{"formula": "bare Cu(111)", "case": "reaction [C3H7O]* + HfCp(NMe2)3 → NMe2* + [C3H7O]Hf(C5H5)(NMe2)2 (HfCp(NMe2)3 = (cyclopentadienyl)tris(dimethylamido)hafnium) at a full inhibitor layer of isopropanol (bound by iPrOH → C3H7O* + ½ H2; 3.4 per nm²), 1.48 nm² cell, gas at 10 Pa", "xc": "transition-state theory on rev-vdW-DF2//r2SCAN+rVV10", "remark": "not checked against measurements; an unconfirmed saddle; with estimated vibrations", "log10 of the surface reaction rate constant relative to the adsorbed state, k in s⁻¹, T = 250 °C": -4.9}
{"formula": "Mo(110) surface covered by half a monolayer of oxygen on triply coordinated sites in a (2×1) pattern", "case": "reaction MoO2Cl2 → MoO2Cl* + Cl* at a full inhibitor layer of aniline (bound by aniline → C6H6N* + ½ H2; 3.9 per nm²), less one molecule per cell,, surface cell area 1.82 nm², p = 10 Pa", "xc": "transition-state theory on optB88-vdW//r2SCAN+rVV10", "remark": "not checked against measurements; a higher saddle may lie on the way; the inhibitors move aside, over an unknown barrier; with estimated vibrations", "log10 of the surface reaction rate constant relative to the adsorbed state, k in s⁻¹, T = 400 °C": 1.3}
{"formula": "clean TiN (100) facet", "case": "reaction LaCp3 → La(C5H5)2* + C5H5* (LaCp3 = tris(cyclopentadienyl)lanthanum) at a full inhibitor layer of aniline (bound by aniline → C6H6N* + ½ H2; 4.5 per nm²), less one molecule per cell,, surface cell area 1.78 nm², p = 10 Pa", "xc": "transition-state theory on rev-vdW-DF2//r2SCAN+rVV10", "remark": "not checked against measurements; from a constrained structure, not a true saddle; its electronic state is in doubt; the inhibitors move aside, over an unknown barrier; with estimated vibrations", "log10 of the surface reaction rate constant relative to the adsorbed state, k in s⁻¹, T = 250 °C": -39.1}
{"formula": "silicon (100)-(2×1) surface in which every dimer carries one NH₂ group and one hydrogen atom (NH₂ always on the same side of the row)", "case": "reaction N-H* + HfCp(NMe2)3 → N-Hf(NMe2)3* + CpH (HfCp(NMe2)3 = (cyclopentadienyl)tris(dimethylamido)hafnium), surface cell area 1.18 nm², p = 10 Pa", "xc": "transition-state theory on optB88-vdW//r2SCAN+rVV10", "remark": "r2SCAN+rVV10 missed its lab check on sticking probabilities; a higher saddle may lie on the way; crowded by its periodic images; with estimated vibrations", "log10 of the surface reaction rate constant relative to the adsorbed state, k in s⁻¹, T = 250 °C": -2.5}
{"formula": "bare Ru(0001)", "case": "reaction [C6H17N2Si]* + HfCpCl3 → Cl* + [C6H17N2Si]Hf(C5H5)Cl2* (HfCpCl3 = trichloro(cyclopentadienyl)hafnium) at a full inhibitor layer of bis(dimethylamino)dimethylsilane (bound by SiMe2(NMe2)2 → SiC6H17N2* + ½ H2; 1.9 per nm²), 1.57 nm² cell, gas at 10 Pa", "xc": "transition-state theory on optB88-vdW//r2SCAN+rVV10", "remark": "not checked against measurements; from a constrained structure, not a true saddle; with estimated vibrations", "log10 of the surface reaction rate constant relative to the adsorbed state, k in s⁻¹, T = 250 °C": -0.5}
{"formula": "a-SiO₂ (4.1 OH/nm²)", "case": "reaction Ru(tmm)(CO)3 → Ru(tmm)(CO)2* + CO (Ru(tmm)(CO)3 = tricarbonyl(trimethylenemethane)ruthenium) at a full inhibitor layer of octylphosphonic acid (bound by OctPO3H2 + OH* → PC8H18O3* + H2O; 4.1 per nm²), surface cell area 1.45 nm², p = 10 Pa", "xc": "transition-state theory on optB88-vdW//r2SCAN+rVV10", "remark": "not checked against measurements; from a constrained structure, not a true saddle; one patch of a glass that a learned potential made; the slab has a lower form; with estimated vibrations", "log10 of the surface reaction rate constant relative to the adsorbed state, k in s⁻¹, T = 250 °C": -50.5}
{"formula": "hydroxylated (-111) surface of monoclinic HfO₂ with terminal and bridging OH coverages of 2.3 and 2.3 nm⁻², respectively", "case": "reaction O-[C3H9Si]* + MoCl5 → O-MoCl4* + [C3H9Si]Cl at a full inhibitor layer of (dimethylamino)trimethylsilane (bound by SiMe3(NMe2) + H* → SiC3H9* + C2H7N; 3.1 per nm²), less one molecule per cell,, surface cell area 1.31 nm², p = 10 Pa", "xc": "transition-state theory on HSE06-D3(BJ)//r2SCAN+rVV10", "remark": "not checked against measurements; other bonds change too; the reference layer relaxed to a lower form; with estimated vibrations", "log10 of the surface reaction rate constant relative to the adsorbed state, k in s⁻¹, T = 400 °C": 6.8}
{"formula": "bare W(110)", "case": "reaction MoCl5 → MoCl4* + Cl* at a full inhibitor layer of phenylphosphonic acid (bound by PhPO3H2 → PC6H6O3* + ½ H2; 2.0 per nm²), 1.48 nm² cell, gas at 10 Pa", "xc": "transition-state theory on optB88-vdW//r2SCAN+rVV10", "remark": "not checked against measurements; from a constrained structure, not a true saddle; the adsorbed precursor is ionized, so this holds only at about one per cell; with estimated vibrations", "log10 of the surface reaction rate constant relative to the adsorbed state, k in s⁻¹, T = 400 °C": -10.5}
{"formula": "model ruthenium native oxide, disordered RuO₂ on Ru(0001), OH density 3.8 per nm²", "case": "reaction Ta(NMe2)5 → C10H29N5Ta* + H* (by C-H scission; Ta(NMe2)5 = pentakis(dimethylamido)tantalum), surface cell area 1.57 nm², p = 10 Pa", "xc": "transition-state theory on optB88-vdW//r2SCAN+rVV10", "remark": "r2SCAN+rVV10 missed its lab check on sticking probabilities; its electronic state is in doubt; one patch of a glass that a learned potential made; other bonds change too; with estimated vibrations", "log10 of the surface reaction rate constant relative to the adsorbed state, k in s⁻¹, T = 250 °C": 3.7}
{"formula": "amorphous Si₃N₄ with 4.3 NH₂ and 4.3 NH per 100 Å² of surface", "case": "reaction N-H* + HfCl4 → N-HfCl3* + HCl at a full inhibitor layer of octylphosphonic acid (bound by OctPO3H2 + NH2* → PC8H18O3* + NH3; 4.3 per nm²), surface cell area 1.16 nm², p = 10 Pa", "xc": "transition-state theory on ωB97M-V//r2SCAN+rVV10", "remark": "not checked against measurements; from a constrained structure, not a true saddle; its edge-sharing tetrahedra may be unusually reactive; one patch of a glass that a learned potential made; the slab has a lower form; with estimated vibrations", "log10 of the surface reaction rate constant relative to the adsorbed state, k in s⁻¹, T = 250 °C": -23.0}
{"formula": "model native oxide of Mo: a-MoO₃, 4.1 OH nm⁻²", "case": "reaction MoCl5 → MoCl4* + Cl* at a full inhibitor layer of (dimethylamino)trimethylsilane (bound by SiMe3(NMe2) + H* → SiC3H9* + C2H7N; 2.7 per nm²), less one molecule per cell,, surface cell area 1.46 nm², p = 10 Pa", "xc": "transition-state theory on optB88-vdW//r2SCAN+rVV10", "remark": "not checked against measurements; a structure isn't fully relaxed; a surface atom is drawn up, over an unknown barrier; from a constrained structure, not a true saddle; one patch of a glass that a learned potential made; with estimated vibrations", "log10 of the surface reaction rate constant relative to the adsorbed state, k in s⁻¹, T = 400 °C": 3.3}
{"formula": "wurtzite-type CoO(0001) surface with a bridging OH coverage of 5.7 nm⁻² (model of the native oxide of Co)", "case": "reaction O-H* + Ru(EtCp)2 → O-Ru(EtCp)* + EtCpH (Ru(EtCp)2 = bis(ethylcyclopentadienyl)ruthenium) at a full inhibitor layer of (dimethylamino)trimethylsilane (bound by SiMe3(NMe2) + H* → SiC3H9* + C2H7N; 2.8 per nm²), less one molecule per cell,, surface cell area 1.40 nm², p = 10 Pa", "xc": "transition-state theory on HSE06-D3(BJ)//r2SCAN+rVV10", "remark": "not checked against measurements; with estimated vibrations", "log10 of the surface reaction rate constant relative to the adsorbed state, k in s⁻¹, T = 250 °C": -14.7}
{"formula": "amorphous WO3 with 4.1 OH per nm² (a model of tungsten's native oxide)", "case": "reaction O-[C6H11]* + HfCl4 → O-HfCl3* + [C6H11]Cl at a full inhibitor layer of 3-hexyne (bound by hexyne + H* → C6H11*; 2.7 per nm²), 1.46 nm² cell, gas at 10 Pa", "xc": "transition-state theory on rev-vdW-DF2//r2SCAN+rVV10", "remark": "not checked against measurements; from a constrained structure, not a true saddle; one patch of a glass that a learned potential made; with estimated vibrations", "log10 of the surface reaction rate constant relative to the adsorbed state, k in s⁻¹, T = 250 °C": -5.3}
{"formula": "rutile SnO₂(110) terminated by 4.7 terminal and 4.7 bridging OH groups per nm²", "case": "reaction O-[C3H9Si]* + MoCl5 → O-MoCl4* + [C3H9Si]Cl at a full inhibitor layer of (dimethylamino)trimethylsilane (bound by SiMe3(NMe2) + H* → SiC3H9* + C2H7N; 2.3 per nm²), less one molecule per cell,, surface cell area 1.29 nm², p = 10 Pa", "xc": "transition-state theory on optB88-vdW//r2SCAN+rVV10", "remark": "not checked against measurements; a higher saddle may lie on the way; an unconfirmed saddle; sensitive to the slab's thickness; with estimated vibrations", "log10 of the surface reaction rate constant relative to the adsorbed state, k in s⁻¹, T = 400 °C": -15.0}
{"formula": "amorphous Al2O3 with 7.2 OH per nm²", "case": "reaction Si2H6 → SiH2(SiH3)* + H* (with one of the surface's OH pulled off it and onto the Si, so that the unit has no bond to the surface), 1.11 nm² cell, gas at 10 Pa", "xc": "transition-state theory on rev-vdW-DF2//r2SCAN+rVV10", "remark": "this method missed its lab check on sticking probabilities; a lower path may exist; includes a surface proton's move; one patch of a glass that a learned potential made; the saddle may be that of another motion; the slab has a lower form; with estimated vibrations", "log10 of the surface reaction rate constant relative to the adsorbed state, k in s⁻¹, T = 250 °C": -1.1}
{"formula": "hydroxylated (0001) face of hexagonal wurtzite ZnO with OH in bridging positions at 5.6 groups per nm²", "case": "reaction HfCl4 → HfCl3* + Cl* at a full inhibitor layer of (dimethylamino)trimethylsilane (bound by SiMe3(NMe2) + H* → SiC3H9* + C2H7N; 2.8 per nm²), less one molecule per cell,, surface cell area 1.44 nm², p = 10 Pa", "xc": "transition-state theory on ωB97M-V//r2SCAN+rVV10", "remark": "not checked against measurements; the polar slab has an unscreened field; with estimated vibrations", "log10 of the surface reaction rate constant relative to the adsorbed state, k in s⁻¹, T = 250 °C": 6.9}